Crystal, Method, Δz of Br from the topmost clean-surface atoms (positive outward) [Å], Br displacement from the ideal lattice site [Å], Distance between Br and the closest Cu atom [Å], net Bader charge of Br [e], Largest shift in a host atom's position [Å]
Br substituting for one Cu atom at a depth of 3.6 Å in Cu(100), rev-vdW-DF2, -3.55, 0.01, 2.62, -0.38, 0.21